First-principles data

With rVV10, we obtain for LaRuAuGa<sub>2</sub> (P4/nmm) a lowest zone-centre optic mode frequency (negative when imaginary) of -87.69 1/cm.

With MACE-MPA-0 (machine-learned potential), we obtain for SnSi4Ge5 (Imm2) a lowest zone-centre optic mode frequency (negative when imaginary) of 62.25 1/cm.

Calculations on Y3Lu3Al2N (Fmm2) with DFT (r2SCAN) yield a lowest zone-centre optic mode frequency (negative when imaginary) of 30.12 1/cm.

Calculations on TiPtRu<sub>2</sub>Si<sub>4</sub> (Pm) with MACE-MPA-0 (machine-learned potential) yield a lowest zone-centre optic mode frequency (negative when imaginary) of 86.58 1/cm.

With MACE-MPA-0 (machine-learned potential), we obtain for La2Cr3Si (P63/mmc) a lowest zone-centre optic mode frequency (negative when imaginary) of -46.33 1/cm.

With PET-OMat-S (machine-learned potential), we obtain for Pd<sub>5</sub>Ag<sub>4</sub> (I4/mmm) a lowest zone-centre optic mode frequency (negative when imaginary) of 101.2 1/cm.

Calculations on CsIF6 (R-3) with PET-MAD-S 1.6 (machine-learned potential) yield a lowest zone-centre optic mode frequency (negative when imaginary) of -26.35 1/cm.

With DFT (r2SCAN), we obtain for La<sub>2</sub>PtCuAl<sub>4</sub> (Amm2) a lowest zone-centre optic mode frequency (negative when imaginary) of 83.51 1/cm.

With PET-OMat-S (machine-learned potential), we obtain for RuFe<sub>3</sub>Zn<sub>4</sub> (P4/mmm) a lowest zone-centre optic mode frequency (negative when imaginary) of 87.35 1/cm.

Calculations on ScCuZnAl (F-43m) with DFT (PBEsol) yield a lowest zone-centre optic mode frequency (negative when imaginary) of 130.8 1/cm.

Calculations on Nb3Ni2AgAl15 (Cm) with SevenNet-0 (machine-learned potential) yield a lowest zone-centre optic mode frequency (negative when imaginary) of 38.36 1/cm.

With DFT (PBEsol), we obtain for VMnIr<sub>2</sub> (P4/mmm) (remark: doubtful) a lowest zone-centre optic mode frequency (negative when imaginary) of 112.7 1/cm.

With rVV10, we obtain for C<sub>2</sub>H<sub>3</sub>P<sub>5</sub>O<sub>2</sub> (P2<sub>1</sub>2<sub>1</sub>2<sub>1</sub>) a lowest zone-centre optic mode frequency (negative when imaginary) of 16.06 1/cm.

Calculations on C8H6BrN3O2 (P-1) (at 2 GPa) with rVV10 yield a lowest zone-centre optic mode frequency (negative when imaginary) of 52.27 1/cm.

Calculations on MoIr<sub>3</sub>Pt<sub>2</sub> (C2/m) with MACE-MPA-0 (machine-learned potential) yield a lowest zone-centre optic mode frequency (negative when imaginary) of 70.99 1/cm.

With PET-MAD-S 1.6 (machine-learned potential), we obtain for RaZn<sub>2</sub>P<sub>2</sub> (P-3m1) a lowest zone-centre optic mode frequency (negative when imaginary) of 70.23 1/cm.

With SevenNet-l3i5 (machine-learned potential), we obtain for Hf<sub>3</sub>VFe<sub>4</sub> (P4/mmm) a lowest zone-centre optic mode frequency (negative when imaginary) of 38.80 1/cm.

With DFT (PBEsol), we obtain for KCNSe (Pbcm) a lowest zone-centre optic mode frequency (negative when imaginary) of 42.38 1/cm, a ⟨ε<sub>∞</sub>⟩ of 3.207 and a polarization-averaged long-wavelength refractive index of 1.791.

With SG4, we obtain for MoIr<sub>3</sub>Al<sub>2</sub> (P4/mmm) a lowest zone-centre optic mode frequency (negative when imaginary) of 97.40 1/cm.

Calculations on Cs2Rb2Mg4Sb3As (I4mm) with DFT (PBEsol) yield a lowest zone-centre optic mode frequency (negative when imaginary) of 49.88 1/cm.

With DFT (PBEsol), we obtain for YGaO<sub>3</sub> (Imma) a lowest zone-centre optic mode frequency (negative when imaginary) of -68.99 1/cm, a ⟨ε<sub>∞</sub>⟩ of 4.606 and a polarization-averaged long-wavelength refractive index of 2.146.

Calculations on Y3IrZn2 (P4/mmm) with MACE-MPA-0 (machine-learned potential) yield a lowest zone-centre optic mode frequency (negative when imaginary) of 67.72 1/cm.

Calculations on HgTl4P4Te (R3m) with DFT (LDA) yield a lowest zone-centre optic mode frequency (negative when imaginary) of 18.18 1/cm.

Calculations on Ru<sub>2</sub>PtPdNi<sub>4</sub> (Pmm2) with MACE-MPA-0 (machine-learned potential) yield a lowest zone-centre optic mode frequency (negative when imaginary) of 94.76 1/cm.

With HSE06+D3(BJ), we obtain for CS<sub>14</sub> (R-3m) (at 4.5 GPa) a lowest zone-centre optic mode frequency (negative when imaginary) of 37.76 1/cm.

Calculations on C<sub>24</sub>H<sub>18</sub>N<sub>6</sub> (P-1) (at 1 GPa) with rVV10 yield a lowest zone-centre optic mode frequency (negative when imaginary) of 50.11 1/cm.

Calculations on Ga4SeS3 (Cmmm) with PET-OMAD-S (machine-learned potential) yield a lowest zone-centre optic mode frequency (negative when imaginary) of 59.52 1/cm.

With MACE-MPA-0 (machine-learned potential), we obtain for Ba<sub>2</sub>TaPbO<sub>6</sub> (P4/mmm) a lowest zone-centre optic mode frequency (negative when imaginary) of -211.3 1/cm.

Calculations on U<sub>2</sub>Fe<sub>2</sub>Ga (P4/mbm) with PET-OMat-S (machine-learned potential) yield a lowest zone-centre optic mode frequency (negative when imaginary) of 21.65 1/cm.

Calculations on MnIrCoAl (P4/nmm) with DFT (PBEsol) yield a lowest zone-centre optic mode frequency (negative when imaginary) of 100.8 1/cm.

With MACE-MPA-0 (machine-learned potential), we obtain for Al<sub>4</sub>BN<sub>4</sub>As (R3m) a lowest zone-centre optic mode frequency (negative when imaginary) of 52.93 1/cm.

With DFT (r2SCAN), we obtain for CoNiAl2 (P4/mmm) a lowest zone-centre optic mode frequency (negative when imaginary) of 192.0 1/cm.